Computed values

We ran LAK on In4SnGeSi2O14 (Cm) (remark: doubtful: it includes the strain energy of another functional's geometry) and found that its alloy formation enthalpy from the Cm parent compounds In$_{2}$GeSiO$_{7}$ and In$_{2}$SnSiO$_{7}$ is 10.07 meV atom⁻¹.